DFT results

When Mo_{Hf} in monoclinic hafnium dioxide [P2₁/c] (charge -3, spin 1/2, about C1 symmetry, nucleus: Hf with 7 O at 1.99 to 2.29 Å, 3.89 Å from the atom with the most spin) is calculated with PBEsol on HSE06 geometries (remark: hardly checked against measurements for such a metal; this charge is never the stable one; the isotropic part lacks core polarization), the isotropic component of the ¹⁷⁷Hf hyperfine tensor is 7.26 MHz and the axial part (A∥ − A_iso)/2 of the ¹⁷⁷Hf hyperfine tensor is 0.35 MHz.